Calculated properties

According to LC-ωPBE-D3(BJ)/SMD//B3LYP-D4, the aqueous cleavage of the Si-Si bond of SiH2(SiH3)-SiH3 (a cluster model of silicon) by HF2⁻ (2 further explicit waters, etchant at 1 mol/L, associative path) (remark: this method missed its lab check) has a Gibbs free energy barrier at 25 °C (largest rise from the reactants or any preceding minimum) of 115.4 kJ mol⁻¹ and a log10 of the reaction rate per bond in 1/s from the Eyring equation at 25 °C with 1 M etchant of -7.4.
According to DLPNO-CCSD(T)/CBS//B3LYP-D4 plus ωB97M-V/SMD solvation, the aqueous Ge–O cleavage reaction between F⁻ and Ge(OH)3-OSiH3 (a molecular model of the oxide of SiGe) (associative pathway, 2 additional explicit waters, etchant concentration 1 mol/L) (remark: this method missed its lab check) has a Gibbs free energy barrier at 25 °C (largest rise from the reactants or any preceding minimum) of 50.6 kJ mol⁻¹ and a log10 of the reaction rate per bond in 1/s from the Eyring equation at 25 °C with 1 M etchant of 3.9.
At the ωB97M-V/C-PCM//B3LYP-D4 level, the aqueous cleavage of the Zn-Te bond of Zn(OH)(H2O)2-TeH (a cluster model of ZnTe) by HBr (3 further explicit waters, etchant at 1 mol/L, its parts already together, a path on which the metal first binds the new group) (remark: this method missed its lab check; the metal has fewer neighbors than in many solids, so may react far more easily than its film; the metal may hold too few waters; ωB97M-V's barriers on metals are below measured ones) shows a Gibbs free energy barrier at 25 °C (largest rise from the reactants or any preceding minimum) of 44.2 kJ mol⁻¹ and a log10 of the per-bond transition state theory rate in s⁻¹ at 25 °C with 1 M preformed etchant complex of 5.0.
At the ωB97M-V/C-PCM//B3LYP-D4 level, the oxidation of the In–As bond in the InAs cluster model In(OH)2(H2O)-AsH2 by H2O2 in aqueous solution (1 further explicit water, etchant at 1 mol/L, a second alternative to the lowest path found, multistep oxidation) (remark: this method missed its lab check; probably too high, as this functional overestimates saddles with a long O-O bond; the metal has fewer neighbors than in many solids, so may react far more easily than its film; the metal may hold too few waters; ωB97M-V's barriers on metals are below measured ones) shows a Gibbs free energy barrier at 25 °C (largest rise from the reactants or any preceding minimum) of 130.7 kJ mol⁻¹.
At the LC-ωPBE-D3(BJ)/SMD//B3LYP-D4 level, water attack on the SiN_x model cluster Si(NH2)3-NH2 in the aqueous phase with rupture of the Si–N bond (associative pathway in pure water, 6 extra explicit H2O) (remark: this method missed its lab check; ωB97M-V's Si-N barriers are far below those from measured etch rates) shows a Gibbs free energy barrier at 25 °C (largest rise from the reactants or any preceding minimum) of 63.8 kJ mol⁻¹ and a common logarithm of the transition-state theory (TST) rate per bond per second in pure water at 25 °C of 1.6.
At the ωB97M-V/C-PCM//B3LYP-D4 level, the aqueous cleavage of the Si-O bond of SiF3-OSiH3 (a cluster model of SiO2) by water (helped by HF) (3 further explicit waters, etchant at 1 mol/L, associative path) (remark: this method missed its lab check; another of the molecules may react from a side branch more easily) shows a Gibbs free energy barrier at 25 °C (largest rise from the reactants or any preceding minimum) of 54.0 kJ mol⁻¹.
At the DLPNO-CCSD(T)/CBS//B3LYP-D4 plus ωB97M-V/SMD solvation level, the aqueous oxidation of the Si-B bond of SiH2(OH)-BH3⁻ (a cluster model of boron-doped silicon) by ClO⁻ (extra explicit H2O: 3, etchant: 1 mol/L, mechanism: one-step oxidation) (remark: this method missed its lab check; continuum solvation is poor at so high a charge; only the oxidant's O transfer was searched, and its Cl transfer may be much faster) shows a Gibbs free energy barrier at 25 °C (largest rise from the reactants or any preceding minimum) of 80.9 kJ mol⁻¹ and a log10 of the reaction rate per bond in 1/s from the Eyring equation at 25 °C with 1 M etchant of -1.4.
According to DLPNO-CCSD(T)/CBS//B3LYP-D4 plus ωB97M-V/SMD solvation, the aqueous cleavage of the Si-Si bond of SiF3-SiH2CH3 (a cluster model of carbon-doped silicon) by water (associative reaction in pure water with 3 more waters included explicitly, alternative to the lowest route found) (remark: this method missed its lab check; a structure keeps a stray imaginary mode) has a Gibbs free energy barrier at 25 °C (largest rise from the reactants or any preceding minimum) of 151.7 kJ mol⁻¹.